We ran RPBE//rev-vdW-DF2 on the reaction Hf(CH3O)(MeCp)2(CH3)* → Hf(CH3O)(MeCp)(CH3)* + (MeCp)* on Si-terminated HfSi(210) (axes b < c < a) (remark: DFT didn't follow the whole path) and found that its apparent activation energy relative to the gas-phase reactant is 1.30 eV.
When the reaction Al(dmap)Cl2* → AlCl2* + dmap* on Al/Cu-terminated η2-CuAl(001) (axes b < c < a) (dmap: 1-dimethylamino-2-propoxide) is calculated with RPBE//rev-vdW-DF2 (remark: this method puts whole depositions too far uphill), the ΔE of reaction with adsorbates at infinite separation is 0.35 eV.